First-principles data

r2SCAN meta-GGA run on InRhSbO6 (P-31c) finished: field gradient Vzz (Sb) = 5.80 ×10²¹ V/m², field gradient's asymmetry (Sb) = 0.00, quadrupole coupling size (Sb) = 76.2 MHz, highest NQR line (Sb) = 22.9 MHz, field gradient Vzz (O) = -10.6 ×10²¹ V/m², field gradient's asymmetry (O) = 0.07
r2SCAN+U run on Cr2SiO4 (Fddd) finished: field gradient Vzz (O) = -5.42 ×10²¹ V/m², field gradient's asymmetry (O) = 0.54, quadrupole coupling size (O) = 3.35 MHz, highest NQR line (O) = 0.956 MHz
r2SCAN meta-GGA run on NbV2Sn (Ama2, No. 40) finished: field gradient Vzz (Nb) = 4.36 ×10²¹ V/m², field gradient's asymmetry (Nb) = 0.43, quadrupole coupling size (Nb) = 33.8 MHz, highest NQR line (Nb) = 5.54 MHz, field gradient Vzz (Sn) = 2.92 ×10²¹ V/m², field gradient's asymmetry (Sn) = 0.61
r2SCAN meta-GGA run on Bi2ScGaO6 (P21/c, No. 14) finished: field gradient Vzz (Bi) = -13.8 ×10²¹ V/m², field gradient's asymmetry (Bi) = 0.16, quadrupole coupling size (Bi) = 141 MHz, highest NQR line (Bi) = 23.4 MHz, field gradient Vzz (Sc) = 0.59 ×10²¹ V/m², field gradient's asymmetry (Sc) = 0.69
r2SCAN meta-GGA run on Nb3CoAl2C (Fd-3m, No. 227) finished: field gradient Vzz (C) = -0.42 ×10²¹ V/m², field gradient's asymmetry (C) = 0.00
r2SCAN+rVV10 run on FrKNaBi (P-3m1, No. 164) finished: field gradient Vzz (Na) = 1.66 ×10²¹ V/m², field gradient's asymmetry (Na) = 0.00, quadrupole coupling size (Na) = 4.17 MHz, highest NQR line (Na) = 2.09 MHz, field gradient Vzz (Bi) = 0.23 ×10²¹ V/m², field gradient's asymmetry (Bi) = 0.00
r2SCAN+U run on Co2P2O7 (P21/c, No. 14) finished: field gradient Vzz (Co) = -7.55 ×10²¹ V/m², field gradient's asymmetry (Co) = 0.92, quadrupole coupling size (Co) = 76.7 MHz, highest NQR line (Co) = 14.9 MHz, field gradient Vzz (P) = 6.34 ×10²¹ V/m², field gradient's asymmetry (P) = 0.13
r2SCAN meta-GGA run on La5Rh2Ag (I4/mcm, No. 140) finished: field gradient Vzz (Rh) = 2.91 ×10²¹ V/m², field gradient's asymmetry (Rh) = 0.94, field gradient Vzz (Ag) = -5.14 ×10²¹ V/m², field gradient's asymmetry (Ag) = 0.00
r2SCAN meta-GGA run on Ca3Cu2Zn7 (R-3m, No. 166) finished: field gradient Vzz (Cu) = -1.66 ×10²¹ V/m², field gradient's asymmetry (Cu) = 0.00, quadrupole coupling size (Cu) = 8.81 MHz, highest NQR line (Cu) = 4.41 MHz
r2SCAN meta-GGA run on La2Pd2Cu15 (R-3m, No. 166) finished: field gradient Vzz (La) = 2.12 ×10²¹ V/m², field gradient's asymmetry (La) = 0.00, quadrupole coupling size (La) = 10.6 MHz, highest NQR line (La) = 2.27 MHz, field gradient Vzz (Pd) = 8.18 ×10²¹ V/m², field gradient's asymmetry (Pd) = 0.00
r2SCAN meta-GGA run on CaLaCo4B4 (P4/mmm) finished: field gradient Vzz (Ca) = -3.62 ×10²¹ V/m², field gradient's asymmetry (Ca) = 0.00, quadrupole coupling size (Ca) = 3.57 MHz, highest NQR line (Ca) = 0.766 MHz, field gradient Vzz (La) = -25.0 ×10²¹ V/m², field gradient's asymmetry (La) = 0.00
r2SCAN meta-GGA run on Ba2ThF8 (I4/mmm, No. 139) finished: field gradient Vzz (Ba) = 4.87 ×10²¹ V/m², field gradient's asymmetry (Ba) = 0.00, quadrupole coupling size (Ba) = 27.8 MHz, highest NQR line (Ba) = 13.9 MHz, field gradient Vzz (Th) = -11.9 ×10²¹ V/m², field gradient's asymmetry (Th) = 0.00